Simulation summary

alpha-PbO2-type GeO2 [Pbcn], +1.5% shear strain between [010] and [100] by DFT (LDA) => calculated band gap 1.83 eV [measured: unstrained GeO2 (rutile, P42/mnm): band gap = 4.68 eV]
Cr2InB2 [Cmmm], +3% uniaxial strain along [010] by SevenNet-l3i5 (machine-learned potential) (remark: without LO-TO splitting) => top optical phonon 963 cm⁻¹
Rh5 W3 [Amm2], P = 1.5 GPa by DFT-r2SCAN (remark: without LO-TO splitting) => top optical phonon 249 cm⁻¹
Al1 In2 N5 Y2 [R3̄m] by HISS => calculated smallest direct gap 3.326 eV
ordered Mg₀.₂₅Cd₀.₅Hg₀.₂₅Se [I4̄2m] by DFT-PBEsol (remark: doubtful) => static permittivity 12.3
ordered La₂Se₂.₅S₀.₅ [P1̄] by TPSSh => calculated band gap 2.21 eV
Cl2 Mn1 O2 Sr2 [I4/mmm] by SevenNet-l3i5 (machine-learned potential) => shear modulus (Hill average) 28.18 GPa, Young's modulus (Hill average) 73.03 GPa, elastic constant C11 120.2 GPa, elastic constant C12 63.04 GPa, elastic constant C13 30.59 GPa, elastic constant C33 75.46 GPa
ordered AlP₀.₆As₀.₄ [C2] by DFT (LDA) => volume 20.9 Å³ per atom